## V5Ge3 [P63/mcm], -1% uniaxial strain along [1-100]
r²SCAN results
remark: doubtful
mean transverse strain: 0.255 %

## Sn2GeSSe5 [P3m1]
r²SCAN+rVV10 results
volume: 25 Å³ per atom

## Ga5AlN6 [Pmm2]
r²SCAN results
bulk modulus: 199 GPa

## ordered MnSi0.5Ge0.5 [P21]
PET-OMat-S (machine-learned potential) results
shear modulus (Hill average): 96.58 GPa
Young's modulus (Hill average): 224.1 GPa
Poisson's ratio (Hill average): 0.160
longitudinal speed of sound in a polycrystal: 5.855 km/s
transverse speed of sound in a polycrystal: 3.724 km/s
elastic Debye temperature: 524.5 K

## Mg2STe [Fdd2]
HSE06 results
calculated band gap: 3.4 eV

## Cd2AuZn3 [R-3m], +1% biaxial strain in the (0001) plane
SevenNet-l3i5 (machine-learned potential) results
volume: 18 Å³ per atom

## Ba2MnTeO6 [Fm-3m]
PBEsol results
Poisson's ratio (Hill average): 0.369
longitudinal speed of sound in a polycrystal: 5.223 km/s
transverse speed of sound in a polycrystal: 2.378 km/s
elastic Debye temperature: 334.2 K

## TiAuNiGa [F-43m], on the lattice of TiPdNiGa
r²SCAN results
remark: doubtful: differences from other cells or methods may come from unequal k-meshes, smearings or other settings
elastic constant C11: 203.8 GPa
elastic constant C12: 219.9 GPa
elastic constant C44: 73.14 GPa